Computed values

* orthorhombic Ba4Ti3O10 (space group Fmm2, orthorhombic): DFT (r2SCAN) net moment 0.00 μB/atom
* Si2ON2 (space group Cmc21), (110) surface: DFT (r2SCAN) semilocal electron affinity 1.50 eV, semilocal ionisation energy 7.08 eV